Computed values

[LAK] rutile TiO2 (P4_2/mnm), Li_i⁰, calculated in a cell of 24 atoms (remark: doubtful): net μ_spin per cell = 0.100 μ_B, maximum local spin moment = 0.017 μ_B
[PBE+D3] zinc-blende InSb (F-43m), neutral Sb vacancy, 32-atom cell (remark: doubtful): net μ_spin per cell = 0.173 μ_B, maximum local spin moment = 0.029 μ_B
[PBEsol+D3(BJ)] In4Se3S (P3m1), Zn substituting for In (site 3 of 4), 1 in 16 (remark: doubtful: a missing or small moment may come from starting with too little spin, or none): net μ_spin per cell = 0.000 μ_B, maximum local spin moment = 0.000 μ_B
[PBEsol] Co3Zn2O8 (P63mc), neutral Zn-on-Co antisite, 26-atom cell (remark: doubtful: the moment doesn't fit the electron count, so bands are partly filled on this k-mesh): net μ_spin per cell = 6.871 μ_B, maximum local spin moment = 0.880 μ_B
[LDA] orthorhombic TiSiO4 (Cmmm), Vac_Si⁰, calculated in a cell of 24 atoms (remark: doubtful: the moment doesn't fit the electron count, so bands are partly filled on this k-mesh): net μ_spin per cell = 3.637 μ_B, maximum local spin moment = 0.707 μ_B
[LDA] hexagonal CaHgOS (P6_3mc), F_O, +1.6% biaxial strain in the (0001) plane (indexed on the ordered cell), 25% F doping (remark: doubtful): net μ_spin per cell = 0.176 μ_B, maximum local spin moment = 0.040 μ_B
[LAK] hexagonal WCrSe4 (tungsten chromium selenide) (P-6m2), Br_Se (next to 3 W), 1-in-16 replacement (remark: doubtful): net μ_spin per cell = 9 μ_B, maximum local spin moment = 2.685 μ_B
[r²SCAN+D3(BJ)] trigonal Ga12SbTe8Se3 (P31m), intermediate pair: net μ_spin per cell = 0.000 μ_B, maximum local spin moment = 0.000 μ_B
[r²SCAN+rVV10] cubic ordered Sr0.25Ca0.75F2 (Pm-3m), O_F, with 12.5% oxygen: net μ_spin per cell = 1 μ_B, maximum local spin moment = 0.728 μ_B
[PBE+D3(BJ)] Cd2Hg2Cl3I5 (Pmm2), neutral I interstitial, 24-atom cell (remark: doubtful): net μ_spin per cell = 0.334 μ_B, maximum local spin moment = 0.121 μ_B
[PBEsol] tetragonal ordered MgSe0.25Te0.75 (P-4m2), P_Se, 1-in-4 replacement: net μ_spin per cell = 1.001 μ_B, maximum local spin moment = 0.262 μ_B
[PBE] rhombohedral Mg2HfSiO6 (R3), Sb_Hf, 1-in-4 replacement: net μ_spin per cell = 1 μ_B, maximum local spin moment = 0.144 μ_B